Ca<sub>3</sub>LaNi<sub>2</sub>Co<sub>2</sub>N<sub>4</sub> (P-4, no. 81) was studied in r2SCAN meta-GGA, where its volumetric mass density equals 5.00 g/cm^3, its decomposition energy (negative if stable) equals 34 meV per atom, its E<sub>coh</sub> equals 4.79 eV/atom and its density of states at the Fermi level equals 0.37 per eV per atom.

Within r2SCAN meta-GGA, the (101) surface of PbBiOF3 (P4/nmm) is found to have a surface energy per unit area of 0.34 J/m^2.

Cu<sub>2</sub>MoO<sub>5</sub> (P2<sub>1</sub>/c, no. 14) was studied in r2SCAN+U (remark: not an altermagnet), where its current spin polarization along the optimal direction equals 0.00 %, its largest altermagnetic band splitting equals 0.00 eV and its mean altermagnetic band splitting equals 0.000 eV.

Within r2SCAN meta-GGA, MgCo<sub>2</sub>Sn (Fm-3m, no. 225) is found to have a formation energy of 0.04 eV/atom.

AlNbO<sub>4</sub> (aluminum niobate) (I4<sub>1</sub>md, no. 109) was studied in r2SCAN meta-GGA, where its volume per atom equals 10.3 Å^3/atom.

Within r2SCAN+U, TiV<sub>2</sub>O<sub>4</sub> (P-3m1, no. 164) is found to have a formation energy of -2.57 eV/atom.

Within r2SCAN meta-GGA, CsAu (cesium auride) (F-43m, no. 216) is found to have a volumetric mass density of 4.08 g/cm^3, a decomposition energy (negative if stable) of 204 meV per atom and an E<sub>coh</sub> of 2.21 eV/atom. Measurements on CsAu (CsCl type, Pm-3m) find a density of 7.065 g/cm³.

a (310)-oriented CuAl<sub>2</sub>PN<sub>4</sub> surface (Pnma, no. 62) was studied in r2SCAN meta-GGA, where its surface energy per unit area equals 1.86 J/m^2.

La<sub>3</sub>RuPb (Pnma, no. 62) was studied in r2SCAN meta-GGA, where its energy liberated on incorporation of H<sub>2</sub> equals 1.63 eV per molecule and its H<sub>2</sub> uptake by weight in the first reaction step equals 0.56 %.

TiTaCr (Cmcm) was studied in r2SCAN meta-GGA, where its maximum local magnetic moment equals 2.01 μ_B, its μ<sub>0M</sub> equals 0.00 T, its abs((N_↑ − N_↓)/(N_↑ + N_↓)) at E<sub>F</sub> equals 0.00 % and its energy of the lowest non-ferromagnetic order relative to the ferromagnetic state equals -100 meV per magnetic atom.

Y<sub>2</sub>MoFe<sub>3</sub> (P6<sub>3</sub>/mmc, no. 194) was studied in DFT (PBEsol), where its volume per atom equals 16.0 Å^3/atom.

SrCaS2 (Pmmn) was studied in r2SCAN meta-GGA, where its formation energy equals -2.45 eV/atom.